Calculated properties

## amorphous SiO2 with 4.1 OH per nm², dichlorobis(cyclopentadienyl)hafnium adsorbed on a full inhibitor layer of acetic acid (bound by AcOH + OH* → C2H3O2* + H2O; 3.4 per nm²), less one molecule per cell,, 1.45 nm² cell, gas at 10 Pa
transition-state theory on r2SCAN+rVV10 results
remark: not checked against measurements; one patch of a glass that a learned potential made; the slab has a lower form; with estimated vibrations
lg θeq for molecular adsorption at 250 °C, with no reactions considered: -5.5

## bare monoclinic ZrO2(-111), I atom (in H2ISi; bonded to Si, and to Zr of the surface) of reacted SiH2I2 (split into H2ISi (on O and Zr) and I (on Zr)), coverage 0.75 per nm²
r2SCAN ΔSCF on r2SCAN+rVV10 geometries results
remark: not checked against measurements; other products may be lower
I 3d5/2 CLS vs. Si-bonded I in gas-phase SiH2I2: -1.14 eV
initial-state component of the I 3d5/2 binding energy shift with respect to I bound to Si in gaseous SiH2I2: 0.05 eV
final-state term of ΔBE(I 3d5/2) vs. gas-phase SiH2I2 (reference I bonded to Si): -1.19 eV

## oxygen vacancy near the a-SiO2/a-InGaZnO4 interface, 2.2 Å from interface 2 in a-InGaZnO4, coordinated by 1 Ga and 2 Zn
r²SCAN results
remark: one site in one model; shallow levels aren't counted; the defect moves or rebonds away from this site; a lower structure may be missing
equilibrium charge state over the entire bandgap of amorphous InGaZnO4: 2 e

## 4H-carborundum, v_C–H_i complex, 4H polytype, charge 0, Cs symmetry, local vibrational mode: the 2nd highest of 2
r²SCAN results
remark: may lie within the host's longitudinal optical band
harmonic vibrational frequency: 1002 cm⁻¹
vibrational wavenumber in the harmonic approximation using a cell with 96 sites and a single k point: 1045 cm⁻¹

## elementary step CHCHC(O)CHCCHC* + * → CCHC(O)CHCCHC* + H* on Ru(0001)
rev-vdW-DF2 results
remark: not checked against measurements
reaction energy with each species adsorbed separately: -0.35 eV

## CO2/Si(110):H, with each top-layer Si bonded to a single H, intact molecule, surface coverage 0.80 nm^-2
HSE06-D3//r2SCAN+rVV10 results
remark: not checked against measurements
binding energy to the surface (negative if bound): -0.15 eV

## am-InGaZnO4, O atom (bonded to 2 In, 1 Ga and 1 Zn; 3.74 Å from the defect) at interstitial H (charge +1; as a hydroxyl; nearest metals Zn at 2.2 Å, Ga at 2.4 Å, In at 2.7 Å, Ga at 2.8 Å and In at 2.9 Å)
HSE06 on r2SCAN geometries results
remark: such values missed their lab check; a learned potential made the glass
¹⁷O C_Q: 2.90 MHz

## amorphous In-Ga-Zn oxide (In:Ga:Zn = 4:2:3), Zn atom (bonded to 4 O; 3.52 Å from the defect) at an O vacancy holding two H (charge 0; as two H on metals; the missing O was bonded to 3 In and 1 Zn; nearest metals Zn at 2.1 Å, In at 2.2 Å, In at 2.3 Å, In at 2.5 Å and Zn at 3.1 Å)
r²SCAN results
remark: not checked against measurements; a learned potential made the glass; with the core hole its sign may differ
Zn 1s BE shift (initial state only) vs. mean Zn BE of the defect-free film: 0.13 eV
Zn 1s binding energy shift in the initial-state approximation, relative to the same atom without the defect: 0.01 eV